Calculated properties

* gas-phase ligand exchange Ru(CH3)Cp(CO)2 + Al(CH3)3 → Ru(CH3)2(CO)2 + Al(CH3)2Cp: transition-state theory with Eckart tunneling on r2SCAN-D4//ωB97X-D3(BJ) (remark: not checked against measurements; in ωB97M-V at 300 °C it's limited by the products' separation, so only an upper bound) log10 k at 100 °C (high-pressure limit, k in cm³ molecule⁻¹ s⁻¹) -34.8, log10 k at 200 °C (high-pressure limit, k in cm³ molecule⁻¹ s⁻¹) -29.0, log10 k at 300 °C (high-pressure limit, k in cm³ molecule⁻¹ s⁻¹) -25.3, log10 k at 400 °C (high-pressure limit, k in cm³ molecule⁻¹ s⁻¹) -23.0
* monoclinic ZrO2 in P21/c, interstitial C, net spin 1 μB at charge +1 and 0 μB at charge 0: HSE06 + one-dimensional multiphonon theory (remark: one charge is never the lowest (negative U); near or past the s-wave limit, so it only shows fast capture; such values missed their lab check badly, and real capture can be far faster) direct NMP electron capture cross section, 300 K, charge state +1 1.3e-14 cm², direct NMP electron capture cross section, 150 K, charge state +1 2.4e-14 cm², direct NMP electron capture cross section, 450 K, charge state +1 9.4e-15 cm², electron trapping coefficient at 300 K via direct multiphonon emission, trap charge state +1 prior to capture 8.8e-08 cm³/s, Ea of the electron capture cross section around 300 K, defect initially in charge state +1 -0.02 eV
* the reaction cyclo[CH(SiCl3)CHCHCHCH]* → (Cp)* + SiCl3* on Si-terminated Mo5Si3(110): harmonic transition-state theory on RPBE//rev-vdW-DF2 log10 of the rate constant of the forward reaction in s⁻¹ at 200 °C -9.9, log10 of the rate constant of the forward reaction in s⁻¹ at 300 °C -5.7, log10 of the rate constant of the forward reaction in s⁻¹ at 400 °C -2.8, base-10 logarithm of the per-site reverse rate constant in s⁻¹ at 300 °C and unit coverages -4.3, log10 of the reaction probability per gas-surface collision at 300 °C -23.1
* adlayer of MeCp on Al-terminated D023-ZrAl3(110), 1.47 nm² cell: RPBE//rev-vdW-DF2 (remark: not checked against measurements) adlayer formation energy per adsorbate at 0.7/nm², with gaseous CH4 and H2 as reference states 6.81 eV, adlayer formation energy per adsorbate at 1.4/nm², with gaseous CH4 and H2 as reference states 6.90 eV, adlayer formation energy per adsorbate at 2.0/nm², with gaseous CH4 and H2 as reference states 6.96 eV, adlayer formation energy per adsorbate at 2.7/nm², with gaseous CH4 and H2 as reference states 7.18 eV, adlayer formation energy per adsorbate at 4.1/nm², with gaseous CH4 and H2 as reference states 7.53 eV, adlayer formation energy per adsorbate at 4.8/nm², with gaseous CH4 and H2 as reference states 8.09 eV
* (101)-oriented alpha-cristobalite SiO2 with 4.9 Q3 Si-OH surface sites per nm², band of the O-H stretch of hydrogen-bonded OH bonded to Si (one mode per cell) at the reacting site after the step B-O-H* + HfCl4 → B-O-HfCl3* + HCl (earlier: BCl3 binds at O-H and loses Cl as HCl, then H2O replaces the grafted group's Cl with OH, releasing HCl (twice)), 1.6 nm² cell: rev-vdW-DF2 (remark: the product may have lower forms) mean bond distance of the stretching bonds 0.996 Å
* gaseous CrCp(NH2), name: amido(cyclopentadienyl)chromium: B2GP-PLYP-D3(BJ)//ωB97X-D3(BJ) (remark: not checked against measurements; spin-contaminated) vertical ionisation energy (VIE) 6.86 eV
* the gas-phase ligand exchange InF3 + TiCl4 → InClF2 + TiCl3F: ωB97M-V//ωB97X-D3(BJ) (remark: not checked against measurements) reaction enthalpy ΔHr (298 K) -88.3 kJ/mol, ΔG_rxn (100 °C, 1 bar) -95.6 kJ/mol, ΔG_rxn (200 °C, 1 bar) -97.6 kJ/mol, ΔG_rxn (300 °C, 1 bar) -99.6 kJ/mol, ΔG_rxn (400 °C, 1 bar) -101.6 kJ/mol
* the gas-phase dissociation TeH(NiPr2) → Te(NiPr2) + H: CCSD(T)//ωB97X-D3(BJ) (remark: not checked against measurements) BDE at 0 K 2.44 eV
* amorphous In-Ga-Zn oxide (In:Ga:Zn = 1:4:1), Ga atom (with a share of the trapped electrons; neighbours O at 1.83, 1.88 and 1.94 Å; nearest metal Zn at 2.40 Å; 1.74 Å from the defect) at an O vacancy (charge 0; the missing O was bonded to 1 Ga and 2 Zn; nearest metals Zn at 1.5 Å, Ga at 1.7 Å, Zn at 1.9 Å, Ga at 3.2 Å and In at 3.6 Å): r2SCAN ΔSCF (remark: not checked against measurements; a learned potential made the glass; includes a lasting rearrangement of the glass) ΔEB(Ga 2p) with respect to the pristine-film Ga average -0.51 eV
* [Ag(C2H3N3)2]⁺ dissolved in water, linear, singlet, ligand bound by 2 ring N, protonated at ring N ×2; ligand, in any protonation state: 1,2,4-triazole: B3LYP-D4/C-PCM with no outer waters highest normal-mode frequency (harmonic) 3582 cm⁻¹
* beta-Ga2O3 in C2/m, Al on Ga's site next to a vacancy of O, on the O site with 3 Ga neighbours at a mean 1.91 Å and the Ga site with 6 O neighbours at a mean 2.00 Å, net spin 0 μB at charge +2 and 1 μB at charge +1, in a metastable form at charge +2: DD-r2SCAN (remark: one charge is never the lowest (negative U); the pair isn't bound at some charges; such values missed their lab check) lattice relaxation energy in charge state +2, starting from the relaxed structure of charge state +1 1.94 eV
* the gas-phase dissociative ionization e⁻ + TaCl4(NHMe) → TaCl3(NHMe)⁺ + Cl + 2 e⁻: CCSD(T)//ωB97X-D3(BJ) (remark: not checked against measurements) Eth (thermochemical, 0 K) 10.40 eV
* AlTi in P4/mmm, #123, random distribution of interstitial nitrogen, 5.9 per 100 lattice sites: DFT (PBEsol) minimum interatomic distance r_min for N-N pairs 2.90 Å, shortest N–Al distance 1.95 Å, shortest N–Ti distance 2.02 Å, minimum interatomic distance r_min for Al-Al pairs 2.76 Å, shortest Al–Ti distance 2.69 Å, minimum interatomic distance r_min for Ti-Ti pairs 2.76 Å
* bare Au(111) surface, ordered monolayer of the phosphonic acid C6H6F9O3P (R-PO(OH)2 → RPO3H* + ½ H2, R = 1H,1H,2H,2H-perfluorohexyl), 2.29 molecules per nm², 1 per cell: r2SCAN+rVV10 on rev-vdW-DF2 geometries (remark: this kind of calculation missed its lab check; such changes were mostly too negative; without the herringbone reconstruction) work-function modification Δϕ due to the coating 0.76 eV
* β-N4Si3, O-O pair (O_i–O_N), on the N site with 3 Si neighbours at a mean 1.74 Å, net spin 1 μB at charge -2 and 0 μB at charge -3: HISS + one-dimensional multiphonon theory with HSE06 coupling (remark: one charge is never the lowest (negative U); one vibration describes it poorly; the repulsion is overstated; depends on where the coupling is taken; such values missed their lab check badly, and real capture can be far faster) direct NMP electron capture cross section, 300 K, charge state -2 6.4e-24 cm²
* dissociation of adsorbed N2O into N2* and O* on Ru(0001) bearing 2.9 trimethylenemethane per nm², 1.02 nm² cell, tmm: trimethylenemethane: optB88-vdW//rev-vdW-DF2 (remark: not checked against measurements) ΔEr (each adsorbed species calculated separately) -2.59 eV
* reaction Rh(acac)(cod)* → Rh(cod)* + acac* on Rh(211) precovered with 11.2 B per nm², 1.78 nm² cell, acac: acetylacetonate, cod: 1,5-cyclooctadiene: optB88-vdW//rev-vdW-DF2 (remark: the same calculation in rev-vdW-DF2 missed its lab check on clean surfaces' barriers; the surface itself rearranges) forward barrier Ea,fwd, referenced to the adsorbed reactant 0.46 eV
* SiC (polytype 3C, space group F-43m, dopant Be, Si-site dopant occupancy 6.25%, concentration 3.0×10²¹ cm⁻³), periodic array of neutral dopants, at the undoped r2SCAN lattice, site symmetry -43m, no spin-orbit coupling: LAK on r2SCAN geometries (remark: not checked against measurements; another form is close in energy, and other methods may prefer it) rigid-band EV − EF of the undoped host at the same hole density 0.439 eV, density of states at the Fermi energy for a rigid-band model of the pristine host with equal hole density 2e+22 per eV per cm³
* SiHI3 adsorbed on Co/Si-terminated CoSi2(110): detailed balance with unit sticking on optB88-vdW//rev-vdW-DF2 (remark: the same calculation in rev-vdW-DF2 missed its lab check on binding energies; some starts fell apart, so it may be short-lived) base-10 logarithm of the desorption rate constant in s⁻¹ at 200 °C 5.9, base-10 logarithm of the desorption rate constant in s⁻¹ at 300 °C 7.8, base-10 logarithm of the desorption rate constant in s⁻¹ at 400 °C 9.2
* aqueous oxidation of the Si-Si bond of Si(OH)3-SiH2PH2 (a cluster model of phosphorus-doped silicon) by peracetic acid, 3 further explicit waters, etchant at 1 mol/L, multistep oxidation: LC-ωPBE-D3(BJ)/SMD//B3LYP-D4 (remark: this method missed its lab check; in ωB97M-V/SMD it lies below a neighboring minimum, so is no barrier from that side) Gibbs free energy change from the isolated reactants to the second transition state (hydrogen transfer) at 25 °C 60.0 kJ/mol
* transition state in the aqueous cleavage of the Si-Si bond of Si(SiH3)3-SiH3 (a cluster model of silicon) by HF2⁻ with NH4⁺, 3 further explicit waters, etchant at 1 mol/L, its parts already together, direct path with no adduct; at this point: Si-F forms, Si-Si breaks and H transfer: ωB97M-V/SMD//B3LYP-D4 Wiberg index of the scissile Si–Si bond to the leaving group 0.18, IAO-derived charge of the silicon center 0.43 e, IAO partial charge of the leaving silicon atom -0.10 e, forming-bond Si–F Wiberg index 0.49
* NZr in Fm-3m, #225, Sc at the Zr position (Sc_Zr): r2SCAN meta-GGA (remark: not checked against measurements) dissolution energy of Sc with elemental bulk Sc and Zr as reference states -0.72 eV
* amorphous InGaZnO_x (In/Ga/Zn molar ratio 10/1/1), O atom (bonded to 4 In; 2.57 Å from the defect) at an O vacancy holding one H (charge -1; as H on metal; the missing O was bonded to 3 In and 1 Ga; nearest metals In at 1.8 Å, Ga at 1.9 Å, In at 2.4 Å, In at 2.8 Å and In at 3.4 Å): r2SCAN meta-GGA (remark: not checked against measurements; a learned potential made the glass; it may ionize in a larger cell; metals trap two of the electrons, and in HSE06 such forms are almost never as stable as charge +1; without the cell's charged background, about 0.2 eV higher per unit of positive charge; with the core hole its sign may differ) initial-state O 1s core-level binding energy shift relative to the O average in the defect-free film -0.05 eV, initial-state contribution to the O 1s binding energy shift, referenced to the same atom with no defect present -0.12 eV
* bond-breaking step CH3CH2OH* → CH2CH2OH* + hydrogen adatom on molybdenum (110) with a preadsorbed C6H6 density of 1.7 nm⁻², 1.75 nm² cell: r2SCAN+rVV10//rev-vdW-DF2 (remark: the same calculation in rev-vdW-DF2 missed its lab check on clean surfaces' barriers; any barrier to entering the layer is left out) ETS relative to the gas-phase reactant -0.16 eV